1. Cs2KIrH6 (cesium potassium iridium hydride) [Fm-3m, #225], neutral cesium-site vacancy, pure-element reservoirs, 40-atom supercell: MACE-MPA-0 (machine-learned potential) formation energy 1.10 eV
2. ScInGaN3 (scandium indium gallium nitride) [P3m1, #156], neutral scandium-site vacancy (site 1 of 2), pure-element reservoirs, 36-atom supercell: r2SCAN formation energy 10.10 eV
3. Sc3SiC [Pm-3m, #221], neutral silicon-on-carbon antisite, pure-element reservoirs, 35-atom supercell: r2SCAN formation energy 4.27 eV
4. ordered Ba0.5Ca0.5AuAs [P-3m1, #164], neutral barium self-interstitial, pure-element reservoirs, 24-atom supercell: HSE06 (remark: doubtful: it includes the strain energy of another functional's geometry) formation energy 2.53 eV
5. Ca-Ir-Ga-Sn compound Ca2Ir4Ga3Sn [P-4m2, #115], neutral iridium-site vacancy (site 1 of 3), pure-element reservoirs, 30-atom supercell: r2SCAN formation energy 1.13 eV
6. Hf4SiC2 [P21/m, #11], neutral hafnium-site vacancy (16-fold site), pure-element reservoirs, 28-atom supercell: PBEsol formation energy 4.26 eV
7. Mn3WO6 (manganese tungsten oxide) [R-3, #148], neutral tungsten-site vacancy (site 2 of 2), pure-element reservoirs, 40-atom supercell: HSE06 (remark: not the ground state; doubtful: it includes the strain energy of another functional's geometry) formation energy 7.38 eV
8. Si6Ge5Sn [P-4m2], neutral Sn-on-Ge antisite (site 1 of 3), 24-atom cell, from the pure elements: SG4 (remark: doubtful: it includes the strain energy of another functional's geometry) formation energy 0.35 eV
9. ordered InP0.2As0.2Sb0.6 [Imm2, #44], neutral indium-site vacancy (site 3 of 5), pure-element reservoirs, 30-atom supercell: PBEsol formation energy 2.07 eV
10. Mn-Fe-Al compound MnFeAl2 [I-4m2, #119], neutral aluminum-site vacancy (site 1 of 2), pure-element reservoirs, 36-atom supercell: r2SCAN formation energy 1.99 eV
11. SrPdTe (strontium palladium telluride) [P63/mmc, #194], neutral palladium-on-tellurium antisite, pure-element reservoirs, 24-atom supercell: r2SCAN formation energy 2.72 eV
12. Sr-Rh-Ag-Sn compound Sr2Rh4AgSn3 [P-4m2, #115], neutral argon interstitial, pure-element reservoirs, 30-atom supercell: r2SCAN formation energy 4.75 eV
13. Ti8C3N4 [C2/m, #12], neutral titanium-site vacancy (next to 3 C and 2 N), pure-element reservoirs, 30-atom supercell: r²SCAN+D3(BJ)-ATM formation energy 5.59 eV
14. RuCu3Al8 [Pm-3m], neutral Al-on-Cu antisite, 24-atom cell, from the pure elements: r2SCAN formation energy 0.91 eV
15. Be-Pd compound Be12Pd [I4/mmm, #139], neutral palladium-site vacancy, 52-atom cell, Be-rich growth conditions: r²SCAN+SOC formation energy 2.98 eV
16. Y8CTe3S3 [R-3m, #166], neutral yttrium-site vacancy (3-fold site), pure-element reservoirs, 30-atom supercell: HSE06 (remark: doubtful: it includes the strain energy of another functional's geometry) formation energy 1.81 eV
17. ordered PtS0.25Se1.25Te0.5 [P1, #1], neutral platinum-site vacancy (site 1 of 4), pure-element reservoirs, 24-atom supercell: rev-vdW-DF2 (remark: doubtful: it includes the strain energy of another functional's geometry) formation energy 2.35 eV
18. HfTa5N6 (hafnium tantalum nitride) [P-3m1, #164], neutral nitrogen self-interstitial, pure-element reservoirs, 48-atom supercell: r2SCAN formation energy 2.94 eV
19. Ti-Co compound Ti5Co [P63/mmc, #194], neutral titanium-site vacancy (12-fold site), 36-atom cell, Ti-rich growth conditions: r2SCAN formation energy 1.55 eV
20. ordered Hf0.5Zr0.25Ti0.25Te2, neutral hafnium-site vacancy in a sheet, pure-element reservoirs, 36-atom supercell: AM05 (remark: doubtful: it includes the strain energy of another functional's geometry) formation energy 4.42 eV
21. Au2AgTe4 (gold silver telluride) [C2/c, #15], neutral nitrogen interstitial, pure-element reservoirs, 28-atom supercell: r2SCAN formation energy 2.26 eV
22. gersdorffite (NiAsS) [P213, #198], neutral sulfur-site vacancy, pure-element reservoirs, 24-atom supercell: HSE06 (remark: doubtful: it includes the strain energy of another functional's geometry) formation energy 1.81 eV
23. Zr8Ga4CN3 [P-3m1], neutral Zr vacancy (site 3 of 4), 48-atom cell, from the pure elements: PET-OMat-S (machine-learned potential) formation energy 3.12 eV
24. ordered PbS0.75Se0.25 [P-1, #2], neutral lead-site vacancy (next to 4 S and 2 Se), pure-element reservoirs, 32-atom supercell: PBEsol (remark: doubtful) formation energy 2.05 eV
25. ordered Zr0.5Ti0.5Sb [P21, #4], neutral zirconium-site vacancy, pure-element reservoirs, 32-atom supercell: r2SCAN formation energy 2.61 eV
26. Pt-Ag-Ga compound Pt2AgGa2 [P4/mbm, #127], neutral platinum-site vacancy, pure-element reservoirs, 30-atom supercell: r²SCAN+SOC (remark: doubtful: it includes the strain energy of another functional's geometry) formation energy 1.54 eV
27. LaYO3 (lanthanum yttrium oxide) [P-6m2, #187], neutral oxygen-site vacancy, pure-element reservoirs, 30-atom supercell: vdW-DF2 (remark: doubtful: it includes the strain energy of another functional's geometry) formation energy 6.50 eV
28. Li3TaO4 (lithium tantalum oxide) [P2/c, #13], neutral lithium-site vacancy (site 6 of 6), pure-element reservoirs, 48-atom supercell: HSE06 (remark: doubtful: it includes the strain energy of another functional's geometry) formation energy 5.86 eV
29. Co-Pt-Ni-Al compound CoPtNi3Al3 [Pm, #6], neutral nickel-site vacancy (site 1 of 3), pure-element reservoirs, 24-atom supercell: PBEsol formation energy 1.00 eV
30. TiTa2NbC3 (titanium tantalum niobium carbide) [R3m, #160], neutral tantalum-on-niobium antisite, pure-element reservoirs, 28-atom supercell: PBEsol formation energy 0.00 eV
31. K2TlSbCl6 [R3, #146], neutral potassium-site vacancy (site 1 of 2), pure-element reservoirs, 30-atom supercell: PET-OMat-S (machine-learned potential) formation energy 3.78 eV
32. In5Al3As8 [Pm], neutral As vacancy (site 8 of 8), 32-atom cell, from the pure elements: r2SCAN formation energy 3.20 eV